| crystal | symmetry | case | method | average DOS within approximately ±0.4 eV of the Fermi level [states/eV per atom] |
|---|---|---|---|---|
| RuB | P-6m2 | N substituting for B, 12.5% N | BEEF-vdW | 0.350 |
| BaLaAl2O6 | Fm-3m, cubic | - | TM | 0.629 |